First-principles data

| Formula | Symmetry | Case | Theory | Result |
|---|---|---|---|---|
| tetragonal Pt2Si | I4/mmm, no. 139 | platinum-site antimony (Sb_Pt), 6.25% Sb substitution | HSE12s | density of states within about 0.4 eV of the Fermi energy 0.281 states/eV per atom |
| hexagonal Ti2TaZn6 | P6/mmm, no. 191 | zinc-site magnesium (Mg_Zn), substitution level 1/18 | r²SCAN+SOC | density of states within about 0.4 eV of the Fermi energy 0.614 states/eV per atom |
| CrNi3Te4 | P-43m | neutral B interstitial, 32-atom cell | r²SCAN | density of states within about 0.4 eV of the Fermi energy 0.610 states/eV per atom; spin polarization P close to the Fermi level -1.92 %; total spin moment ms of the cell 3.006 μ_B; largest local magnetic moment (spin contribution) 2.164 μ_B |
| triclinic Pt2Cu | P-1, no. 2 | neutral platinum monovacancy (V_Pt) (site 2 of 4), 36 atoms/cell | GGA-PBEsol | density of states within about 0.4 eV of the Fermi energy 0.870 states/eV per atom |
| tetragonal MgTi2Rh3 | P4/mmm, no. 123 | neutral magnesium monovacancy (V_Mg), 24 atoms/cell | HSE12s | density of states within about 0.4 eV of the Fermi energy 0.425 states/eV per atom |
| rhombohedral VRuCoSi3 | R3m, no. 160 | ruthenium-site palladium (Pd_Ru), substitution level 1/4 | rMS-RPBEl | density of states within about 0.4 eV of the Fermi energy 0.586 states/eV per atom |
| rhombohedral In4GaAsSb4 | R3m, no. 160 | neutral arsenic-on-indium antisite defect (As_In) (site 1 of 4), 30 atoms/cell | HSE | density of states within about 0.4 eV of the Fermi energy 0.087 states/eV per atom |
| rhombohedral Cr2AlC | R3m, no. 160 | - | r²SCAN+rVV10 | density of states within about 0.4 eV of the Fermi energy 0.800 states/eV per atom |
| tetragonal CaAlSi | I4_1md, no. 109 | silicon-site germanium (Ge_Si), substitution level 1/10 | GGA-PBEsol | density of states within about 0.4 eV of the Fermi energy 0.373 states/eV per atom |
| LaRh6Sn4 | P-6m2 | - | HSE | density of states within about 0.4 eV of the Fermi energy 0.312 states/eV per atom; polycrystalline shear modulus in the Voigt-Reuss-Hill approximation 59.44 GPa; E_Hill 159.0 GPa; c11 232.4 GPa; c12 128.5 GPa; c13 131.0 GPa |
| La3RhIn3Si2 | P31m | - | r²SCAN | density of states within about 0.4 eV of the Fermi energy 0.397 states/eV per atom |
| tetragonal Be12Nb | I4/mmm, no. 139 | neutral niobium-on-beryllium antisite defect (Nb_Be) (12-fold site), 52 atoms/cell | BLYP | density of states within about 0.4 eV of the Fermi energy 0.209 states/eV per atom |